Simulation summary

lithium aluminum disulfide (LiAlS$_{2}$) (space group I$\bar{4}$2d, #122); DFT-PBEsol; one-third of the trace of the high-frequency dielectric tensor: 4.400; long-wavelength index of refraction (isotropic average): 2.098; birefringence Δn (n$_{e}$ − n$_{o}$): 0.039
Na$_{3}$BaCa$_{2}$P$_{2}$Sb (space group Amm2, #38); DFT-PBEsol (remark: doubtful); one-third of the trace of the high-frequency dielectric tensor: 9.155; long-wavelength index of refraction (isotropic average): 3.026